First-principles data

compound & case & functional & length of the additional Rh-Ga bond between the two reactants [Å] & Mayer bond index of the additional Rh–Ga bond joining the two reactants & length of the additional Rh-C bond between the two reactants [Å] & Mayer bond index of the additional Rh–C bond joining the two reactants & length of the additional Cl-Ga bond between the two reactants [Å] & Mayer bond index of the additional Cl–Ga bond joining the two reactants \\
\hline
exit-channel complex of the gas-phase RhCl3 + Ga(CH3)3 → Rh(CH3)Cl2 + Ga(CH3)2Cl ligand exchange & 2S+1 = 1 & ωB97X-D3(BJ) & 2.49 & 0.32 & 2.04 & 1.01 & 2.24 & 0.69 \\